DFT results

Q: What does r2SCAN give for Ga-site Mg at the As core of the vacancy-type Frank partial dislocation in cubic GaAs [#216] (Burgers vector b = 1/3⟨111⟩, dislocation line ∥ ⟨110⟩, stacking fault plane (111), most stable core found, defect spacing along the line 16.0 Å)?
A: The distance from Mg to its nearest atom (at the core, charge -1) is 2.63 Å, the Löwdin charge of Mg (at the core, charge -1) is 1.41 e, the distance of its best site from the core's centre (charge -1) is 3.9 Å and the excess Voronoi volume of its best site in the clean core (charge -1) is 16.5 %.